Computed values

the reaction CHCHCHCHCCHC* + O* → CHCCHCHCCHC* + OH* on Ru(10-11); rev-vdW-DF2; C-H distance in the transition state (breaking bond): 1.48 Å; H-O distance in the transition state (forming bond): 1.22 Å; magnitude of the transition state's imaginary frequency (rigid slab): 1568 cm-1; net Bader charge on the adsorbate in the transition state: -2.02 e; zero-point correction to the forward barrier: -0.16 eV
CH$_{3}$C(O)O* → CH$_{2}$C(O)O* + H* on Mo(321); rev-vdW-DF2; C-H distance in the transition state (breaking bond): 1.41 Å; magnitude of the transition state's imaginary frequency (rigid slab): 939 cm-1; net Bader charge on the adsorbate in the transition state: -1.37 e; zero-point correction to the forward barrier: -0.18 eV
the reaction CHCHCHCHCHO* → CHCHCHCHCO* + H* on Co(0001); rev-vdW-DF2; C-H distance in the transition state (breaking bond): 1.61 Å; magnitude of the transition state's imaginary frequency (rigid slab): 749 cm-1; net Bader charge on the adsorbate in the transition state: -1.28 e; zero-point correction to the forward barrier: -0.12 eV
the reaction CH3OH* → CH2OH* + H* on Si-terminated Mo3Si(110); rev-vdW-DF2 (remark: the barrier may be too low, as DFT didn't follow the whole path); C-H distance in the transition state (breaking bond): 1.70 Å; magnitude of the transition state's imaginary frequency (rigid slab): 329 cm-1; net Bader charge on the adsorbate in the transition state: -0.55 e; zero-point correction to the forward barrier: -0.17 eV
CH$_{3}$CH$_{2}$CHCH$_{2}$* → CH$_{3}$CHCHCH$_{2}$* + H* on Rh(111); rev-vdW-DF2; C-H distance in the transition state (breaking bond): 1.36 Å; magnitude of the transition state's imaginary frequency (rigid slab): 369 cm-1; net Bader charge on the adsorbate in the transition state: -0.01 e; zero-point correction to the forward barrier: -0.08 eV
CH$_{3}$CCHCCH$_{2}$* → CH$_{2}$CCHCCH$_{2}$* + H* step on the Si-terminated PtSi(011) slab (axes b < a < c); rev-vdW-DF2; C-H distance in the transition state (breaking bond): 1.83 Å; magnitude of the transition state's imaginary frequency (rigid slab): 988 cm-1; net Bader charge on the adsorbate in the transition state: -1.58 e; zero-point correction to the forward barrier: -0.19 eV
the reaction CpH* → (Cp)* + H* on Mo/N-terminated β-Mo2N(001); rev-vdW-DF2; C-H distance in the transition state (breaking bond): 1.56 Å; magnitude of the transition state's imaginary frequency (rigid slab): 946 cm-1; net Bader charge on the adsorbate in the transition state: -0.80 e; zero-point correction to the forward barrier: -0.13 eV
elementary step CH$_{3}$CH$_{2}$OH* → CH$_{2}$CH$_{2}$OH* + H* on F-covered Ir(111) with 11.6 preadsorbed F atoms per nm², slab area 1.03 × 10⁻¹⁴ cm² per cell; rev-vdW-DF2; C-H distance in the transition state (breaking bond): 1.61 Å; magnitude of the transition state's imaginary frequency (rigid slab): 777 cm-1; net Bader charge on the adsorbate in the transition state: 0.41 e; zero-point correction to the forward barrier: -0.11 eV
C5H6(ad) → C5H5(ad) + H(ad) on Al$_{3}$Ti(110) (Al-terminated); rev-vdW-DF2; C-H distance in the transition state (breaking bond): 1.45 Å; magnitude of the transition state's imaginary frequency (rigid slab): 1105 cm-1; net Bader charge on the adsorbate in the transition state: -0.58 e; zero-point correction to the forward barrier: -0.19 eV
conversion of adsorbed CH$_{3}$N(CH$_{3}$)CH$_{2}$C(CH$_{3}$)(O)O and adsorbed oxygen into adsorbed CH$_{3}$N(CH$_{2}$)CH$_{2}$C(CH$_{3}$)(O)O and adsorbed OH on Cu(111); rev-vdW-DF2; C-H distance in the transition state (breaking bond): 1.38 Å; H-O distance in the transition state (forming bond): 1.19 Å; magnitude of the transition state's imaginary frequency (rigid slab): 1132 cm-1; net Bader charge on the adsorbate in the transition state: -1.59 e; zero-point correction to the forward barrier: -0.21 eV
decomposition of CH$_{2}$CCHC* into CHCCHC* and H* over Ni/Si-terminated NiSi(010) (lattice constants ordered b < a < c); rev-vdW-DF2 (remark: the surface itself rearranges); C-H distance in the transition state (breaking bond): 2.19 Å; magnitude of the transition state's imaginary frequency (rigid slab): 238 cm-1; net Bader charge on the adsorbate in the transition state: -2.44 e; zero-point correction to the forward barrier: -0.18 eV
reaction NiCp(NO)* → Ni(cyclo[CCHCHCHCH])(NO)* + H* on Si-terminated NiSi2(111); rev-vdW-DF2 (remark: the barrier may be too low, as DFT didn't follow the whole path); C-H distance in the transition state (breaking bond): 1.48 Å; magnitude of the transition state's imaginary frequency (rigid slab): 666 cm-1; net Bader charge on the adsorbate in the transition state: -2.20 e; zero-point correction to the forward barrier: -0.19 eV